First-principles data

| Crystal | System | Functional | Remark | Relative enthalpy ΔH at 298 K (isolated reactants taken as zero) [kJ mol⁻¹] |
|---|---|---|---|---|
| reactant complex of the gas-phase oxidative addition Rh(EtCp) + SiHCl3 → RhH(SiCl3)(EtCp) | in the S = 1 spin state | PBE0-D3(BJ)//ωB97X-D3(BJ) | not checked against measurements | -77.4 |
| an intermediate of the gas-phase addition MoO2(acac)2 + NH3 → Mo(NH2O)(acac)2(OH) | singlet, whose only reacting bonds are the old H-N and the new N-O; acac: acetylacetonate | PBE0-D3(BJ)//ωB97X-D3(BJ) | not checked against measurements | 221.3 |
| reactant complex (RC) of the oxidative addition W(CO)5(g) + HF(g) → WHF(CO)5(g) | singlet state | r²SCAN-D4//ωB97X-D3(BJ) | not checked against measurements | -49.4 |
| gas-phase adduct of AlF3 with Si2Cl6 preceding the silylation step that forms Al(SiCl3)F2 and SiCl3F | singlet state | PW6B95-D3(BJ)//ωB97X-D3(BJ) | not checked against measurements | -57.0 |
| the product complex of the gas-phase ligand exchange InH2F + BH3 → InH3 + BH2F | singlet | PW6B95-D3(BJ)//ωB97X-D3(BJ) | not checked against measurements | -134.0 |
| intermediate of the gas-phase reaction Ru(cyclo[CHCHCHCHN])(EtCp) + Si(OH)3(Si(OH)3) → Ru(cyclo[CHCHCHCHN])(Si(OH)3) + Si(OH)3(cyclo[C(CH2CH3)CHCHCHCH]) | singlet, whose only reacting bonds are the old Ru-C and the new Ru-Si; second reactant: a molecular model of an oxygen vacancy, which is an Si-Si bond; surface modeled: silica | r²SCAN-D4//ωB97X-D3(BJ) | not checked against measurements | -25.5 |
| reactant complex of the gas-phase abstraction Rh(EtCp)(CO)2 + Cl → Rh(cyclo[C(CH2CH2)CHCHCHCH])(CO)2 + HCl | total electron spin 1/2 | PBE0-D3(BJ)//ωB97X-D3(BJ) | not checked against measurements | -148.6 |
| an intermediate of the gas-phase ligand exchange TaCp(CO)4 + AlCl3 → TaCl(CO)4 + AlCpCl2 | singlet, with both the old and the new bonds | PBE0-D3(BJ)//ωB97X-D3(BJ) | not checked against measurements | 4.5 |
| reactant complex (RC) for the ligand-exchange reaction IrH3F3 + AlH3 → IrH4F2 + AlH2F in the gas phase | multiplicity = 4 | PW6B95-D3(BJ)//ωB97X-D3(BJ) | not checked against measurements; a species has a lower, rearranged form; strong spin-orbit coupling is left out; a species is a high-lying quartet, not what would really form | -275.9 |
| the reactant complex of the gas-phase protolysis NiH(tmeda)Cl + H2 → NiH2(tmeda) + HCl | triplet; tmeda: tetramethylethylenediamine | PBE0-D3(BJ)//ωB97X-D3(BJ) | not checked against measurements; a ground state's spin is unsure | -1.9 |
| the reactant complex of the gas-phase addition WO2Cl2 + HCOOH → WO(HCOO)(OH)Cl2 | singlet | PW6B95-D3(BJ)//ωB97X-D3(BJ) | not checked against measurements | -59.2 |
| intermediate of the gas-phase ligand exchange Ga(CH3)3 + Al(N(CH3)2)3 → Ga(N(CH3)2)(CH3)2 + Al(N(CH3)2)2(CH3) | singlet state, old and new bonds both present | ωB97M-V//ωB97X-D3(BJ) | not checked against measurements | -109.1 |
| the reactant complex of the gas-phase abstraction SnCl2 + CH3 → SnCl + CH3Cl | doublet | PW6B95-D3(BJ)//ωB97X-D3(BJ) | not checked against measurements | -88.1 |
| product complex of the gas-phase protolysis Ti(N(CH3)2)4 + (CH3)3CNH2 → Ti((CH3)3CNH)(N(CH3)2)3 + HN(CH3)2 | singlet state | PW6B95-D3(BJ)//ωB97X-D3(BJ) | not checked against measurements | -28.4 |
| product complex of the gas-phase ligand exchange Ni(acac)2 + Al(CH3)3 → Ni(acac)(CH3) + Al(acac)(CH3)2 | triplet; acac: acetylacetonate | PBE0-D3(BJ)//ωB97X-D3(BJ) | not checked against measurements; a ground state's spin is unsure | -122.5 |
| reactant-side complex (gas-phase protolysis, Nb(CH3)3Cl2 + HCOOH → Nb(HCOO)(CH3)2Cl2 + CH4) | singlet state | ωB97M-V//ωB97X-D3(BJ) | not checked against measurements | -35.4 |